Calculated properties

NiAs-type IrSn (space group P63/mmc) | SOGGA | density of states within about 0.4 eV of the Fermi level: 0.445 states/eV per atom
Sr2AgHgBi2 intermetallic (space group P3m1), 1 + 1 superlattice | DFT (LDA) | density of states within about 0.4 eV of the Fermi level: 0.411 states/eV per atom
ZrRh intermetallic (space group Cmmm) | DFT-PBEsol | density of states within about 0.4 eV of the Fermi level: 0.887 states/eV per atom
Zr3Sn (space group P63/mmc) | rev-vdW-DF2 | density of states within about 0.4 eV of the Fermi level: 0.995 states/eV per atom
chromium tin germanide Cr10SnGe (space group Cmmm), 1 + 1 superlattice | AM05 | density of states within about 0.4 eV of the Fermi level: 0.742 states/eV per atom
rock-salt NbC (space group Fm-3m) | DFT-PBEsol | density of states within about 0.4 eV of the Fermi level: 0.360 states/eV per atom
CoRuCuAl2 (space group P4mm), 1 + 1 superlattice | DFT-HSE06 | density of states within about 0.4 eV of the Fermi level: 0.471 states/eV per atom
uranium copper nickel phosphide U2CuNiP4 (space group P-4m2), 1 + 1 superlattice | DFT-PBEsol | density of states within about 0.4 eV of the Fermi level: 1.301 states/eV per atom | spin polarisation near the Fermi level: 62.38 % | largest spin moment on one atom: 1.366 μB